formula & symmetry & system & theory & result & expt. \\
\hline
LiLaRh$_{4}$B$_{4}$ (lithium lanthanum rhodium boride) & F222 & - & r2SCAN meta-GGA & volumetric mass density 6.97 g cm⁻³; E$_{hull}$ (compound itself excluded from the hull) 45 meV per atom; cohesion energy 5.81 eV per atom; density of states at the Fermi level 0.19 per eV per atom & - \\
BaLaNiRuO$_{6}$ & R3 & - & DFT (PBEsol) & volumetric mass density 7.28 g cm⁻³ & - \\
YNi$_{3}$Be$_{2}$ intermetallic & P6/mmm & - & r2SCAN meta-GGA & volumetric mass density 6.44 g cm⁻³; E$_{hull}$ (compound itself excluded from the hull) -19 meV per atom; cohesion energy 4.73 eV per atom; density of states at the Fermi level 0.44 per eV per atom & - \\
Sc2Ni6B & Fm-3m & - & DFT (PBE) & volumetric mass density 6.89 g cm⁻³; E$_{hull}$ (compound itself excluded from the hull) -21 meV per atom; cohesion energy 5.30 eV per atom; density of states at the Fermi level 1.11 per eV per atom & - \\
K$_{2}$CeGa$_{6}$ intermetallic & R-3m & - & r2SCAN meta-GGA & volumetric mass density 4.51 g cm⁻³; E$_{hull}$ (compound itself excluded from the hull) 150 meV per atom; cohesion energy 2.78 eV per atom; density of states at the Fermi level 0.43 per eV per atom & - \\
Li2BiO2I & Pmm2 & - & r2SCAN+rVV10 & volumetric mass density 5.61 g cm⁻³; cohesion energy 3.65 eV per atom & - \\
CaRuAl$_{2}$ intermetallic & Cmcm & - & r2SCAN meta-GGA & volumetric mass density 4.06 g cm⁻³; E$_{hull}$ (compound itself excluded from the hull) 141 meV per atom; cohesion energy 4.33 eV per atom; density of states at the Fermi level 0.61 per eV per atom & - \\
RaPt intermetallic & Fm-3m & - & r2SCAN meta-GGA & volumetric mass density 10.00 g cm⁻³; E$_{hull}$ (compound itself excluded from the hull) 127 meV per atom; cohesion energy 4.21 eV per atom; density of states at the Fermi level 0.00 per eV per atom & - \\
Cs$_{2}$NaTcCl$_{6}$ (cesium sodium technetium chloride) & Fm-3m & - & r2SCAN meta-GGA & volumetric mass density 3.56 g cm⁻³; E$_{hull}$ (compound itself excluded from the hull) 50 meV per atom; cohesion energy 3.41 eV per atom & - \\
CsSrCl$_{3}$ (cesium strontium chloride) & R-3c & - & r2SCAN+rVV10 & volumetric mass density 3.12 g cm⁻³; E$_{hull}$ (compound itself excluded from the hull) 23 meV per atom; cohesion energy 4.02 eV per atom & - \\
Mn$_{3}$NiZnGa intermetallic & P3m1 & - & DFT (PBE) & volumetric mass density 7.54 g cm⁻³; E$_{hull}$ (compound itself excluded from the hull) 161 meV per atom; cohesion energy 3.37 eV per atom; density of states at the Fermi level 0.54 per eV per atom & - \\
KPdAlBr$_{6}$ (potassium palladium aluminum bromide) & P2$_{1}$/m & - & r2SCAN+rVV10 & volumetric mass density 3.78 g cm⁻³; cohesion energy 3.13 eV per atom & - \\
Li$_{2}$ZrN$_{2}$ (lithium zirconium nitride) & P-3m1 & - & DFT (PBE) & volumetric mass density 4.32 g cm⁻³; cohesion energy 5.13 eV per atom & - \\
KWN$_{2}$ (potassium tungsten nitride) & I-42d & - & r2SCAN meta-GGA & volumetric mass density 5.68 g cm⁻³; E$_{hull}$ (compound itself excluded from the hull) 67 meV per atom; cohesion energy 5.14 eV per atom; density of states at the Fermi level 0.44 per eV per atom & - \\
Be$_{12}$C$_{3}$N$_{4}$ & R3 & - & r2SCAN meta-GGA & volumetric mass density 2.57 g cm⁻³; cohesion energy 5.29 eV per atom & - \\
K$_{2}$Co$_{3}$V$_{2}$O$_{8}$(OH)$_{2}$ & C2/m & - & r2SCAN+U & volumetric mass density 3.76 g cm⁻³; E$_{hull}$ (compound itself excluded from the hull) -36 meV per atom & - \\
arsenopyrite-type RuSbTe & - & - & r2SCAN meta-GGA & volumetric mass density 8.70 g cm⁻³; cohesion energy 4.06 eV per atom & density 8.87 g/cm³ (arsenopyrite type, 298 K, X-ray density) \\
ZnWO$_{3}$(TeO$_{3}$) & P3 & - & r2SCAN meta-GGA & volumetric mass density 6.61 g cm⁻³; E$_{hull}$ (compound itself excluded from the hull) 76 meV per atom; cohesion energy 4.90 eV per atom & - \\
TiSnO3 & R3m & - & r2SCAN+rVV10 & volumetric mass density 5.72 g cm⁻³; E$_{hull}$ (compound itself excluded from the hull) 103 meV per atom; cohesion energy 5.90 eV per atom & - \\
KH$_{2}$AsO$_{4}$ (monopotassium arsenate) & I4cm & - & r2SCAN+rVV10 & volumetric mass density 2.78 g cm⁻³; E$_{hull}$ (compound itself excluded from the hull) 46 meV per atom; cohesion energy 3.97 eV per atom & KH2AsO4 (tetragonal, I-42d): density 2.851 g/cm³ (277 K) \\
KBaBr$_{3}$ (potassium barium bromide) & R-3 & - & r2SCAN+rVV10 & volumetric mass density 3.35 g cm⁻³; E$_{hull}$ (compound itself excluded from the hull) 85 meV per atom; cohesion energy 3.76 eV per atom & - \\
TiBeB & P-6m2 & - & r2SCAN meta-GGA & volumetric mass density 3.86 g cm⁻³; E$_{hull}$ (compound itself excluded from the hull) 101 meV per atom; cohesion energy 5.47 eV per atom; density of states at the Fermi level 0.35 per eV per atom & - \\
LiFeO(SO4) & Pnma & - & r2SCAN+U & volumetric mass density 3.38 g cm⁻³; E$_{hull}$ (compound itself excluded from the hull) 67 meV per atom & - \\
CsCoO2 & Cmce & - & r2SCAN+U & volumetric mass density 4.81 g cm⁻³; E$_{hull}$ (compound itself excluded from the hull) -34 meV per atom & - \\
LaZnGa intermetallic & P6$_{3}$mc & - & r2SCAN meta-GGA & volumetric mass density 6.55 g cm⁻³; E$_{hull}$ (compound itself excluded from the hull) -17 meV per atom; cohesion energy 3.37 eV per atom; density of states at the Fermi level 0.09 per eV per atom & - \\
(SBrF$_{2}$)(BF$_{4}$) & P1 & - & r2SCAN+D4 & volumetric mass density 2.64 g cm⁻³; E$_{hull}$ (compound itself excluded from the hull) 27 meV per atom & - \\
Na$_{2}$CoTeO$_{6}$ & R3 & - & r2SCAN+U & volumetric mass density 4.63 g cm⁻³; E$_{hull}$ (compound itself excluded from the hull) 19 meV per atom & - \\
ScOsBe$_{2}$B$_{2}$ (scandium osmium beryllium boride) & Cmmm & spin polarization neglected & r2SCAN meta-GGA & volumetric mass density 7.17 g cm⁻³; cohesion energy 5.65 eV per atom; density of states at the Fermi level 0.34 per eV per atom & - \\
CdSiN2 & Pna21 & - & r2SCAN meta-GGA & volumetric mass density 5.90 g cm⁻³; E$_{hull}$ (compound itself excluded from the hull) 17 meV per atom; cohesion energy 4.56 eV per atom & - \\
Cs$_{2}$PtP$_{2}$ (cesium platinum phosphide) & Cmcm & - & r2SCAN+rVV10 & volumetric mass density 5.57 g cm⁻³; cohesion energy 3.64 eV per atom & - \\
La$_{4}$Mn$_{3}$HfO$_{12}$ (lanthanum manganese hafnium oxide) & P-1 & - & DFT (PBE) & volumetric mass density 6.84 g cm⁻³; E$_{hull}$ (compound itself excluded from the hull) 39 meV per atom; cohesion energy 6.44 eV per atom & - \\
SmAu2In & Fm-3m & - & r2SCAN meta-GGA & volumetric mass density 12.61 g cm⁻³; density of states at the Fermi level 0.38 per eV per atom & - \\